DFT results

With HSE06, we obtain for a Sn_Si center in α-Si3N4 (substitutional on Wyckoff letter c (multiplicity 6), nitrogen coordination number 4, mean neighbour distance 1.74 Å) (remark: a charge may not be stable; a further charge may be stable; the carriers may be the host's own) a lowest stable net charge of -4 e.
Calculations on a surface Hf atom (bonded to 6 O and H; 1.2 Å below the adsorbate-free surface's top heavy atom) beside intact adsorbed trisilylamine on bare, unpassivated (001) surface of the monoclinic polymorph of HfO2 (adsorbed at an areal density of 0.95/nm²) with HSE06 ΔSCF on r²SCAN+rVV10 geometries (remark: its lab check passed, but had no case like this; the surface is metastable, as it has a lower form; its calibration, in a metal, may not carry over; at best metastable, as a reacted form is lower; a bond of the surface opens; less sure for a transition metal in a compound) yield a Hf 4f7/2 binding energy (referenced to the vacuum level of the adsorbate-free surface, calibrated to one measured line) of 22.16 eV.
With PBEsol ΔSCF on HSE06 geometries, we obtain for a Si atom (bonded to 3 N at 1.76 to 1.86 Å and 1 Si at 2.48 Å; 1.8 Å from the defect's centre; 4.7 Å into the amorphous Si3N4 from the interface at the metal face (0001) of Al0.25Ga0.75N) at an N vacancy (charge -1; 5.3 Å into the amorphous Si3N4 from the interface at the N face (000-1) of Al0.25Ga0.75N) in a stack of Si3N4 on the polar faces of Al0.25Ga0.75N (remark: atoms' shifts narrowly missed their lab check; one small model of the interface; the frozen core made Si's shifts 12% too large in test molecules) a defect-induced shift in the Si 2p binding energy of the same atom of -1.90 eV, a ΔE_B^initial(Si 2p) vs. the same atom without the defect of -1.53 eV and a core-hole screening contribution to the Si 2p shift with respect to the same atom in the absence of the defect of -0.37 eV.
Calculations on the band of the antisymmetric Al-O stretch of OH bonded to three Al (mixed with the skeletal bend at Al bonded to six O; one mode per cell) at the reacting site after the step O-SiMe3* + AlMe3 → O-AlMe2* + SiMe4 (earlier: SiMe3(NMe2) binds at O-H and loses NMe2 as HNMe2) on hydroxylated α-Al2O3(0001) with a bridging OH density of 15.3 nm⁻² (cell area 1.4 nm²) with rev-vdW-DF2 (remark: such values missed their lab check in r2SCAN+rVV10; the product may have lower forms; less sure, as it couples to atoms that were held) yield an ω_harm of 620 cm^-1.
Calculations on a V_Si-Sb_Si pair in zinc-blende Si0.5Ge0.5 (space group F-43m, cubic) (ordered-alloy cell, N↑ − N↓ equivalent to 1 μB with defect charge 0 and 2 μB with defect charge -1) with r²SCAN (remark: the same atoms are lower as another defect; the spin is unsure) yield a ΔQ in the one-dimensional configuration coordinate diagram (0/-1) of 1.95 amu^½ Å and a maximum displacement of any atom between the q = 0 and q = -1 geometries of 0.12 Å.
Calculations on Si-C bond rupture in the SiF3-CH2NH2 model cluster by HF(aq), representing a pristine or plasma-processed low-k film (3 additional explicit water molecules, 1 M etchant, associative mechanism) with r²SCAN-D4/SMD//B3LYP-D4 (remark: this method missed its lab check) yield a relative Gibbs energy of the post-reaction complex (25 °C, separated reactants as zero) of -179.9 kJ/mol.
Calculations on Cu3Sn (space group Pmmn) (D0a structure, axes b < c < a, in shear on (010) along [001], other stresses relaxed) with r²SCAN (remark: this method missed its lab check) yield a theoretical strength in shear τ_th (first local maximum of the Cauchy stress) of 4.80 GPa and a ratio of ideal shear strength to shear modulus of 0.083.
With rev-vdW-DF2, we obtain for AlH2Cl(a) → AlHCl(a) + H(a) on the Al-terminated (100) face of NiAl (remark: this method missed its lab check) an energy barrier for the surface reaction from the adsorbed initial state of 0.40 eV and a transition-state energy referenced to the vapor-phase reactant of -2.26 eV.
Calculations on W_Zn + H near the interface of amorphous HfO2 on amorphous InGaZn4O7 (2.7 Å into the a-InGaZn4O7 from interface 1) with HISS (remark: one site in one model; shallow levels aren't counted; includes a wider rearrangement of the stack; its depth differs with its charge) yield a stable defect charge at E_F − E_V = 0, with E_V that of a-InGaZn4O7 of 5 e and a stable charge state with the Fermi level at the conduction band minimum of a-InGaZn4O7 of 2 e.
With PBEsol ΔSCF on r²SCAN+rVV10 geometries, we obtain for an N atom (bonded to 2 C and Sn, and to Ga of the surface; one of 2 alike) of intact adsorbed Sn(NMe2)4 on bare GaN(10-10) (coverage 1.01 per nm²) (remark: not checked against measurements) a ΔBE(N 1s) relative to N bound to 2 C and Sn in TDMASn vapor of 0.15 eV.
Calculations on the silicon dangling-bond defect with one germanium, one oxygen and one silicon neighbor close to the interface of SiO2 on Si0.5Ge0.5(001) strained to the silicon lattice constant (0.7 Å into the Si0.5Ge0.5 from interface 2, total charge -1, reaction: Si-H → H in one of that atom's back bonds) with r²SCAN (remark: one path at one site in one model; a carrier stays in the bands, so the reacting atoms have another charge; only H's modes are counted, with one too many at the saddle; the same calculation in HSE06 missed its lab check) yield a zero-point energy correction to the forward activation energy, with hydrogen of -0.053 eV, a ZPE correction to the forward barrier (D) of -0.037 eV, a ΔZPE of the reverse barrier with hydrogen of -0.013 eV, a ZPE correction to the reverse activation energy (D) of -0.009 eV, a zero-point energy correction to the reaction energy, with hydrogen of -0.040 eV and a zero-point energy correction to the reaction energy, with deuterium of -0.029 eV.
With rev-vdW-DF2, we obtain for an ordered monolayer of the thiol C6H5F9S (R-SH → RS* + H*, R = 1H,1H,2H,2H-perfluorohexyl, H* on a surface anion) on bare SnO2(110) in the rutile structure (3.11 molecules/nm², 2 per cell) (remark: this kind of calculation missed its lab check; sensitive to the slab's thickness; such tilts were far too large) an average angle between the molecular tails and the surface normal of 49 degrees.
With ωB97X-D3(BJ), we obtain for an intermediate of the gas-phase ligand exchange Ir(Me-amd)(CO)2 + Si2H6 → IrH(CO)2 + CH3NC(CH3)N(CH3)SiH2SiH3 (singlet, whose only reacting bonds are the old Ir-N and the new Ir-H; Me-amd: N,N'-dimethylacetamidinate) a silicon–nitrogen distance for the bond that the reaction forms of 3.10 Å and a bond order (Mayer) of the Si–N bond formed on going from reactants to products of 0.02.
Calculations on the band of the S-H stretch of SH bonded to Ge (one mode per cell) at the reacting site before the step S-H* + SiMe3(NMe2) → S-SiMe3* + HNMe2 on Ge(100)-(2×1), with one SH and one H on each dimer, and every SH on the same side of the row (1.3 nm² cell) with r²SCAN+rVV10 yield an avg. bond length (stretching bonds) of 1.344 Å and an interatomic force constant along the bond axis, from the Cartesian Hessian of 25.1 eV/Å².
With HSE06 on r²SCAN+rVV10 geometries, we obtain for Pca2₁ Hf0.5Zr0.5O2 with Y on 6.25% and Ta on 6.25% of the cation sites (uniform switching with polar-spacer interchange, (001) film, ε_biax = -2%, one quasirandom Hf14Zr14Y2Ta2O64 cell) (remark: not checked against measurements) a transition-state energy for polarization switching, relative to the initial polar state of 52.1 meV per formula unit.
With HSE06 on r²SCAN geometries, we obtain for cubic diamond (Fd-3m) with 0.781% substitution of C by Ga (dopant density 1.4×10²¹ cm⁻³) (neutral dopants on a regular lattice, r2SCAN cell of the dopant-free crystal, SOC off) (remark: not checked against measurements; its carriers are neither clearly free nor bound; the valence band edge is ill-defined) a calculated centre of gravity of the minority-spin impurity band in the band gap above the top of the valence band of 0.58 eV, a calculated lower edge of the minority-spin impurity band in the gap relative to the VBM of 0.42 eV, a calculated minority-spin in-gap impurity band maximum above the valence band edge of 0.82 eV, a fractional occupancy of the in-gap impurity band in the minority-spin channel of 56 %, a dopant (Ga) contribution to the spin-minority defect band in the gap of 22 % and a projection of the spin-down (minority) in-gap impurity band onto the atoms adjacent to Ga of 30 %.
With DD-PBE0 on HSE06 geometries, we obtain for a C_N-B_N pair in h-BN (at the measured lattice, charge 0, spin 1/2, about C1 symmetry, nucleus: B with 2 N at 1.42 Å and 1 B at 1.60 Å, 1.6 Å from the atom with the most spin) an isotropic ¹¹B hyperfine coupling constant of 4.92 MHz, a ¹¹B anisotropic hyperfine constant b (A∥ = a + 2b) of 5.88 MHz, a nuclear quadrupole coupling constant of ¹¹B of 4.36 MHz and a Voronoi spin population of the atom of 0.056 electrons.
Calculations on an unsupported Ø 0.86 nm nanowire with [110] axial orientation, made of cubic Al1 Nb3 (space group Pm-3n, cubic) (24 atoms per unit cell, composition Al6Nb18) with PBEsol on rescaled r²SCAN geometries (remark: not checked against measurements) yield an energy per atom relative to the bulk crystal at 0 K of 1.237 eV per atom and a surface excess energy based on nominal area at 0 K of 2.45 J m-2.
Calculations on the etch step Cl2(g) → Cl (on the site's neighbour Si and the site's own Sn) + Cl (on the site's own Sn), with the surface's Si-Sn (the named bond) parted (the first reaction of Cl2 near the Sn-Si back bond of (*Si)2SnCl2; once the site has reacted with 1 Cl2; Sn in place of the reacting Si atom) on Cl/Si(100)-(2×1) with Cl-Si-Si-Cl dimers (1.18 nm² surface cell) with RPBE//r²SCAN+rVV10 (remark: not checked against measurements; includes the strain of a crowded layer) yield an initial-state adsorption energy E_ad (negative for binding) of 0.10 eV and a relative energy of the product (separated reactants = 0) of -0.88 eV.
With PBEsol ΔSCF on HSE06 geometries, we obtain for an O atom (bonded to 3 Zr at 2.03 to 2.22 Å; 1.6 Å from the defect's centre; 1.9 Å into the amorphous ZrO2 from the interface) at an O vacancy (charge +2; 2.8 Å into the amorphous ZrO2 from the interface) in a stack of amorphous ZrO2/amorphous SiO2 heterostructure (remark: atoms' shifts narrowly missed their lab check; one small model of the interface; includes a wider rearrangement of the stack; atoms move off their sites) a defect-induced shift in the O 1s binding energy of the same atom of 0.33 eV, a ΔE_B^initial(O 1s) vs. the same atom without the defect of 0.46 eV and a core-hole screening contribution to the O 1s shift with respect to the same atom in the absence of the defect of -0.13 eV.
With non-spin-polarized r²SCAN+rVV10//rev-vdW-DF2, we obtain for the reaction PH2* → PH* + H* on β-Mo2N(001) (remark: the same calculation in rev-vdW-DF2 missed its lab check; these minima needn't be the lowest) an E_TS − E_min, with min the local minimum just before the transition state of 0.025 eV and a reverse barrier from the local minimum just after the transition state of 1.179 eV.
With HSE06 + one-dimensional multiphonon theory, we obtain for a V_Ti center in rutile TiO2 (space group P4_2/mnm, tetragonal) (μ_tot(q = 0) = 2 μB, μ_tot(q = -1) = 1 μB) (remark: one charge is never the lowest (negative U); one vibration describes it poorly; depends on the cell's size; the host also self-traps holes; from an extrapolated curve; other routes probably dominate; such values missed their lab check badly, and real capture can be far faster) a direct nonradiative multiphonon hole capture cross section at T = 300 K, initial charge state -1 of 7.4e-15 cm², a direct nonradiative multiphonon hole capture cross section at T = 150 K, initial charge state -1 of 1.3e-14 cm², a direct nonradiative multiphonon hole capture cross section at T = 450 K, initial charge state -1 of 5.3e-15 cm², a C_p (300 K, direct multiphonon capture, defect charge q = -1 before capture) of 5.3e-08 cm³/s and an activation energy of the hole capture cross section near 300 K for charge state -1 of -0.02 eV.
With r²SCAN+rVV10//rev-vdW-DF2, we obtain for NH3 adsorbed on Ru(0001) precovered with 3.1 Me-amd per nm² (1.59 nm² cell, Me-amd: N,N'-dimethylacetamidinate) (remark: the same calculation in rev-vdW-DF2 missed its lab check on clean surfaces) an adsorption energy ΔE_ads (exothermic negative) of -0.71 eV.
Calculations on intact adsorbed acetylacetone (enol) on bare zinc-blende ZnS(110) (adsorbed at an areal density of 0.82/nm²) with r²SCAN on r²SCAN+rVV10 geometries yield a ΔE_vac relative to the adsorbate-free surface of -1.42 eV.
With RPBE ΔSCF on r²SCAN+rVV10 geometries, we obtain for an O atom (in C6MoO6; bonded to C; one of 2 alike) of reacted Mo(CO)6 (split into C5MoO5 (on Ta) and CO (on Ta)) on bare θ-TaN(0001), ending in Ta (adsorbed at an areal density of 1.12/nm²) (remark: not checked against measurements; the surface is metastable, as it has a lower form; other products may be lower; a charge-transfer final state, so the main line may lie higher) a core-level shift (CLS) of O 1s, after addition of the surface's pre-adsorption work function, with respect to O bound to C in the free hexacarbonylmolybdenum(0) molecule of -2.04 eV.
Calculations on tetragonal Al1 Ti1 (space group P4/mmm, tetragonal) (L1₀, hydrostatic tensile stress) with r²SCAN (remark: run without spin, though a magnetic state lies lower at the highest stress) yield a length of the most stretched Ti–Al bond at 0% mean linear strain of 2.842 Å, a length of the most stretched Ti–Al bond at 0.8% mean linear strain of 2.865 Å, a length of the most stretched Ti–Al bond at 2% mean linear strain of 2.899 Å, a length of the most stretched Ti–Al bond at 4% mean linear strain of 2.957 Å, a length of the most stretched Ti–Al bond at 6% mean linear strain of 3.014 Å and a length of the most stretched Ti–Al bond at 8% mean linear strain of 3.072 Å.
With PBEsol, we obtain for polar orthorhombic (Pca21) ZrO2 with uncompensated vacancies on 1.56% of the O sites ((111) film at -2% biaxial strain, Zr32O63 cell, uniform polarization reversal with oxygen crossing the cation planes, through Pbcm) (remark: the same calculation in r2SCAN+rVV10 missed its lab check; real films switch at far lower fields) a forward intrinsic coercive field (maximum-slope estimate from the switching path) of 13.2 MV/cm and an intrinsic switching field from the maximum slope of the energy path, backward of 13.8 MV/cm.
Calculations on an Ag_Mg center in B1 MgO (charge 0, spin 1/2, about D4h symmetry, nucleus: Mg with 6 O at 2.08 to 2.10 Å, 4.22 Å from the atom with the most spin, mean of 2 alike) with PBEsol on HSE06 geometries (remark: the isotropic part lacks core polarization) yield an isotropic part of the ²⁵Mg hyperfine tensor of -3.04 MHz and a ²⁵Mg axial hyperfine parameter b (A∥ = a + 2b) of -0.49 MHz.
With r²SCAN, we obtain for an O atom (bonded to 4 In; to 4 In and 1 Zn without the defect; 3.47 Å from the defect) at an O vacancy holding two H (charge 0; as two H on metals; the missing O was bonded to 2 In and 2 Zn; nearest metals In at 2.1 Å, Zn at 2.3 Å, In at 2.4 Å, Zn at 2.6 Å and Zn at 3.7 Å) in a-InGaZnO (In:Ga:Zn = 5:1:3) (remark: such values missed their lab check; a learned potential made the glass) a ¹⁷O quadrupole coupling C_Q (eQV_zz/h) of 2.42 MHz and a quadrupolar asymmetry parameter η_Q of 0.75.
With RPBE//rev-vdW-DF2, we obtain for the surface reaction Si(CH3)3(OC(CH3)(CHC(CH3)(O)))(ads) → Si(CH3)2(OC(CH3)(CHC(CH3)(O)))(ads) + CH3(ads) on Cu(111) (remark: not checked against measurements) a Δ_rE for separately adsorbed species of 1.20 eV.
With r²SCAN+rVV10//rev-vdW-DF2, we obtain for the reaction Co(CH2CHCH2)(CO)3* → Co(CH2CHCH2)(CO)2* + CO* on Si-terminated CoSi2(111) precovered with 5.4 CH3 per nm² (1.49 nm² cell) (remark: the same calculation in rev-vdW-DF2 missed its lab check on clean surfaces' barriers; the surface itself rearranges; only an estimate, as no saddle converged) an energy barrier for the surface reaction from the adsorbed initial state of 1.04 eV.
With HSE06, we obtain for Mg-substituted polar orthorhombic ZrO2 with Mg on 3.12% of cation sites, having compensating vacancies on 1.56% and uncompensated vacancies on 1.56% of its O sites (zero external stress, one Zr31MgO62 SQS supercell, one domain, index 1 for the long axis and 3 for the polar axis, pointing along P relative to fluorite) (remark: not checked against measurements) a C11 of 331 GPa, a C22 of 382 GPa, a C33 of 383 GPa, a C23 of 126 GPa, a C13 of 97 GPa and a C12 of 127 GPa.